Simulation summary

When a shorted capacitor of polar (Pca21) ZrO2 (001) between Mo(110) electrodes (8 cation planes thick, bcc Mo strained to fit the film, abrupt single-domain model, polarization counted from cubic fluorite, with 1/2 N added for each outermost cation at its top interface, polarized away from the top interface, planes counted from the interface that the polarization points away from) is calculated with r²SCAN+rVV10 (remark: not checked against measurements), the mean net Bader charge on the cations of cation layer 1 is 2.56 e, the mean net Bader charge on the cations of cation layer 2 is 2.68 e, the mean net Bader charge on the cations of cation layer 3 is 2.68 e, the mean net Bader charge on the cations of cation layer 4 is 2.68 e, the mean net Bader charge on the cations of cation layer 5 is 2.68 e and the mean net Bader charge on the cations of cation layer 6 is 2.68 e.